ordered GeS₀.₂₅Se₀.₇₅ in Pm (-1% [001] uniaxial strain) was studied in rev-vdW-DF2, where its electron effective mass m* equals 0.23 mₑ.
Hf2SiN4 in I-42d (-2.4% biaxial strain in the (001) plane) was studied in PBE, where its electron effective mass m* equals 0.50 mₑ.
Within PBEsol, Ba2ZnTeO6 in Fm-3m is found to have an electron effective mass m* of 0.19 mₑ.
ordered Sn₀.₇₅Ge₀.₂₅O₂ in Cmmm (+2% strain along the [010] axis, no transverse cell relaxation) was studied in PBEsol, where its electron effective mass m* equals 0.17 mₑ.
BNT in C2/m (-1% equibiaxial strain in (100)) was studied in PBE, where its electron effective mass m* equals 1.62 mₑ.
Within WC, rhombohedral tetraaluminium tricarbide is found to have an electron effective mass m* of 0.34 mₑ.
Within PBE, Li₂ZrTeO₆ in R3 (+1.6% biaxial strain parallel to (0001), zero out-of-plane strain) is found to have an electron effective mass m* of 0.75 mₑ.
sodium hexafluoroarsenate(V) in Fm3̄m was studied in PBEsol (remark: doubtful), where its electron effective mass m* equals 0.92 mₑ.
BAlP₂ in R3m was studied in r²SCAN, where its electron effective mass m* equals 0.32 mₑ.
Within r²SCAN+D3(BJ)-ATM, lisitsynite (KBSi₂O₆) (pressure: 3 GPa) is found to have an electron effective mass m* of 0.52 mₑ.
Y₂HfTiO₇ in Cm was studied in PBE (remark: doubtful), where its electron effective mass m* equals 3.86 mₑ.
Within PBEsol, BaTe2 in I4/mcm (+1% biaxial strain in the (001) plane) is found to have an electron effective mass m* of 0.34 mₑ.
Within PBE, WMoS₃Se in Cm (remark: doubtful) is found to have an electron effective mass m* of 0.59 mₑ.
ordered Hf₀.₅Ti₀.₅O₂ in Pnc2 (+2.4% equibiaxial strain in (001)) was studied in PBEsol (remark: doubtful), where its electron effective mass m* equals 1.93 mₑ.
SrPbHfTiO₆ in I4̄ (-1% equibiaxial strain in (100)) was studied in PBE (remark: doubtful), where its electron effective mass m* equals 0.83 mₑ.
ScGe₂SbSe₅ in P3m1 was studied in revPBE (remark: doubtful), where its electron effective mass m* equals 0.60 mₑ.
Within GLLB-SC, h-boron nitride (pressure: 1.5 GPa) is found to have an electron effective mass m* of 0.61 mₑ.
CuAlC₂O₆ in R3̄ was studied in PBE, where its electron effective mass m* equals 1.39 mₑ.
Within PBEsol, AlBNP in P3m1 (-3% equibiaxial strain in (0001)) is found to have an electron effective mass m* of 0.41 mₑ.
Hf₂GeSiO₈ in I4̄m2 (+1.5% shear, axes [110] and [001]) was studied in PBE, where its electron effective mass m* equals 0.60 mₑ.
Within mBJ, Cs₃Ca₂Cl₇ in I4/mmm (lattice fixed to that of Rb₃Ca₂Cl₇) is found to have an electron effective mass m* of 0.90 mₑ.
Cu₃TeS₃Cl in R3m (-2.4% equibiaxial strain in (101̄0)) was studied in PW91, where its electron effective mass m* equals 0.36 mₑ.
Ba₂TiSnO₆ in P4/mmm (+2.4% [001] uniaxial strain) was studied in r²SCAN, where its electron effective mass m* equals 0.39 mₑ.
Within PBE, BaSrHf₂O₆ in Fm3̄m is found to have an electron effective mass m* of 0.48 mₑ.
KLaHfO4 in P4/nmm (on the lattice of KLaTiO4) was studied in PBEsol, where its electron effective mass m* equals 0.96 mₑ.
Within PBE, Ga6PN5 in P31m is found to have an electron effective mass m* of 0.15 mₑ.
Within optB88-vdW, ordered Hf₀.₇₅Zr₀.₂₅O₂ in Cmmm (pressure: 5 GPa) is found to have an electron effective mass m* of 0.97 mₑ.
Within PBEsol, Cd₃MnTe₄ in Pmm2 (+1.5% equibiaxial strain in (001)) is found to have an electron effective mass m* of 0.13 mₑ.
Y₂GaInN₄ in Cm was studied in LDA, where its electron effective mass m* equals 0.16 mₑ.
Ag₃Na₅O₄ in I4/mmm was studied in optB88-vdW, where its electron effective mass m* equals 0.67 mₑ.
A sheet of W₂MoTe₂SSe₃ (strained -1.5% along both in-plane axes) was studied in PBE (remark: doubtful), where its electron effective mass m* equals 0.81 mₑ.
Within LDA, ordered Sn₀.₅Si₀.₅O₂ in P321 (lattice fixed to that of GeSiO₄) is found to have an electron effective mass m* of 0.36 mₑ.